Simulation summary

* TiFeP in P6̄2m, No. 189: r²SCAN ΔH_f -0.94 eV per atom
* Pt₅Zn₂Al in Pbam, No. 55: r²SCAN ΔH_f -0.67 eV per atom
* La3ZnIn2 in P-3m1: DFT-LDA (remark: doubtful: it includes the strain energy of another functional's geometry) ΔH_f -0.42 eV per atom
* CrIr5 in Amm2: r²SCAN ΔH_f -0.05 eV per atom
* ordered RuGe₀.₅Sn₀.₅ in P4/mmm, No. 123: MACE-MPA-0 (machine-learned potential) ΔH_f -0.13 eV per atom
* TiIr in Cmcm, No. 63: r2SCAN-L (remark: doubtful: it includes the strain energy of another functional's geometry) ΔH_f -0.90 eV per atom
* Zr₂AuAg in P4mm, No. 99: optB88-vdW (remark: doubtful: it includes the strain energy of another functional's geometry) ΔH_f -0.36 eV per atom
* MgMn₅Se₆ in P6̄2m, No. 189: DFT-LDA (remark: doubtful: it includes the strain energy of another functional's geometry) ΔH_f -0.04 eV per atom